Simulation summary

| Compound | Space group | Case | Functional | Result |
|---|---|---|---|---|
| ScInGaN3 | P3m1 | Zn substituting for Ga, 1 in 4 | PBEsol | length of lattice vector a 3.169 Å; lattice parameter c 7.629 Å; mean distance between the dopant and its 6 nearest neighbours 2.221 Å; relative change in volume per atom 0.377 % |
| ordered Mg0.5Zn0.5O | P3m1, no. 156 | Y substitutional on Mg (YMg), biaxial ε∥ = -1% on (0001), doping level 1/9 | PBE | length of lattice vector a 3.267 Å; lattice parameter c 5.364 Å; mean distance between the dopant and its 4 nearest neighbours 2.135 Å; relative change in volume per atom 1.975 % |